First-principles data

| Formula | Space group | Method | Volume [Å³/atom] |
|---|---|---|---|
| orthorhombic Pt2AuZn6 | Immm | r²SCAN | 17 |
| trigonal Fr2TcF6 | P-3m1 | r²SCAN | 20 |
| Pd6Au5In | Cmmm | r²SCAN | 16 |
| Cu2AlS3 | Imm2 | r²SCAN | 18 |